* AlCu in R$\bar{3}$m, (11$\bar{2}$0) facet, 4.2 Å thick film: vdW-DF work function 4.4 eV
* ordered Na$_{2}$Zn$_{0.5}$Cd$_{0.5}$S$_{2}$ in I222, (0 0 1) facet, 21.8 Å thick film: DFT-LDA ionization energy 5.0 eV
* Al2Ga3BN6 in P3m1: PET-OMat-S (machine-learned potential) elastic constant C44 110.4 GPa, highest zone-centre vibration of the computed cell 816.4 cm⁻¹, energy of mixing from AlB2N3 and AlGa2N3 in the P3m1 structure 53.42 meV/atom, Poisson's ratio (Hill average) 0.231, Vickers hardness (empirical estimate) 19.32 GPa, longitudinal speed of sound in a polycrystal 8.711 km/s
* ordered Ge$_{0.5}$SiSn$_{0.5}$C in P3m1: GGA-PBE lattice constant a 3.523 Å, lattice constant c 8.816 Å